Li8SeS3O16 (space group P1) by r2SCAN -> formation energy referenced to the P21/c phases of Li2SO4 and Li2SeO4 1.829 meV/atom